First-principles data

compound & case & method & remark & log₁₀ of the reaction probability per gas-surface collision at 300 °C, without blocking by the layer \\
\hline
Ir(CH2CHCH2)(CO)3* → Ir(CH2CHCH)(CO)3* + H* on Ir(111) precovered with 3.1 CH2CHCH2/nm² & in-plane cell area 1.61 nm² & harmonic transition-state theory on r²SCAN+rVV10//rev-vdW-DF2 & the same calculation in rev-vdW-DF2 missed its lab check on clean surfaces' barriers; the barrier may be far too high, as the path may not begin at the reactant's lowest pose; may be too fast, as any rise to the separated fragments isn't counted & 0.0 \\
the reaction Ru(dmbd)(CO)3* → Ru(CH3C(CH2)C(CH2)CH2)(CO)3* + H* on Ru(10-15) precovered with 11.8 H per nm² & 1.69 nm² cell, dmbd: 2,3-dimethylbutadiene & harmonic transition-state theory on rev-vdW-DF2 & this method missed its lab check on clean surfaces' barriers; may be too fast, as any rise to the separated fragments isn't counted & 0.0 \\
reaction Rh(acac)(cod)* → Rh(cyclo[CH2CH2CHCHCH2CHCHCH])(acac)* + H* on Rh(211) precovered with 11.2 H per nm² & 1.78 nm² cell, acac: acetylacetonate, cod: 1,5-cyclooctadiene & harmonic transition-state theory on r²SCAN+rVV10//rev-vdW-DF2 & the same calculation in rev-vdW-DF2 missed its lab check on clean surfaces' barriers; any barrier to entering the layer is left out; the slab's lower magnetic state isn't used; may be too fast, as any rise to the separated fragments isn't counted & 0.0 \\
reaction Mo(N(CH3)2)4* → Mo(N(CH3)2)3* + N(CH3)2* on Mo(110) precovered with 5.7 CH3 per nm² & in-plane cell area 1.75 nm² & harmonic transition-state theory on rev-vdW-DF2 & this method missed its lab check on clean surfaces' barriers; any barrier to entering the layer is left out; may be too fast, as any rise to the separated fragments isn't counted & -9.7 \\